Computed values

[rev-vdW-DF2] the reaction Al(N(CH3)2)(CH3)* → Al(N(CH3)2)* + CH3* on Al-terminated D023-ZrAl3(110): breaking Al-C bond distance at the TS = 2.62 Å, magnitude of the TS imaginary frequency with the slab atoms held fixed = 100 cm⁻¹, net Bader charge of the adsorbate at the transition state = -1.06 e, ΔE_ZPE‡ for the forward reaction = -0.04 eV
[rev-vdW-DF2] reaction Al(dmap)(CH3)* → Al(dmap)* + CH3* on Al/Cu-terminated η2-CuAl(001) (axes b < c < a), dmap: 1-dimethylamino-2-propoxide (remark: the barrier may be too low, as DFT didn't follow the whole path): breaking Al-C bond distance at the TS = 2.82 Å, magnitude of the TS imaginary frequency with the slab atoms held fixed = 45 cm⁻¹, net Bader charge of the adsorbate at the transition state = -0.27 e, ΔE_ZPE‡ for the forward reaction = -0.04 eV
[rev-vdW-DF2] Al(C2H5)3* → Al(C2H5)2* + C2H5* on Cl-precovered (4.4 nm⁻²) Al/Co-terminated CoAl(110), 0.91 nm² cell (remark: the saddle has no imaginary mode on a rigid slab; the layer rearranges into a higher form than its reference, and a lower one may exist): breaking Al-C bond distance at the TS = 2.62 Å, net Bader charge of the adsorbate at the transition state = 0.23 e, ΔE_ZPE‡ for the forward reaction = -0.02 eV
[rev-vdW-DF2] surface reaction Al(CH3)2Cl* → Al(CH3)Cl* + CH3* on θ-phase CuAl2(101) (Al/Cu termination): breaking Al-C bond distance at the TS = 2.74 Å, magnitude of the TS imaginary frequency with the slab atoms held fixed = 76 cm⁻¹, net Bader charge of the adsorbate at the transition state = -0.21 e, ΔE_ZPE‡ for the forward reaction = -0.01 eV
[rev-vdW-DF2] surface reaction Al(C2H5)Cl_ads → AlCl_ads + C2H5_ads on NiAl(100), Al termination: breaking Al-C bond distance at the TS = 3.03 Å, magnitude of the TS imaginary frequency with the slab atoms held fixed = 37 cm⁻¹, net Bader charge of the adsorbate at the transition state = -1.11 e, ΔE_ZPE‡ for the forward reaction = -0.03 eV
[rev-vdW-DF2] the reaction Al(C2H5)3* → Al(C2H5)2* + C2H5* on Al/Rh-terminated RhAl(110) precovered with 15.8 Al per nm², 1.01 nm² cell (remark: the surface itself rearranges): breaking Al-C bond distance at the TS = 2.80 Å, magnitude of the TS imaginary frequency with the slab atoms held fixed = 21 cm⁻¹, ΔE_ZPE‡ for the forward reaction = -0.01 eV